- Co₃Mn₃Si₂ [R3m]: r2SCAN length of lattice vector a 4.024 Å, length of lattice vector c 19.96 Å, mass per unit volume 7.079 g/cm3, mean nearest-neighbor separation 2.417 Å, smallest interatomic separation 2.361 Å
- O₄SbSc [P2₁/c]: PBEsol (remark: without LO-TO splitting) highest phonon wavenumber at q = 0 (without LO–TO splitting) 745 1/cm
- Al₃Au₂Y [P6/mmm]: HSE06 DOS within ~0.4 eV of E_F 0.221 states/eV per atom
- CaGeO₃ wollastonite [P-1]: OFR2 (remark: doubtful: it includes the strain energy of another functional's geometry) formation energy -2.36 eV/atom [expt.: formation enthalpy = -1285.3 kJ/mol (triclinic, 298 K)]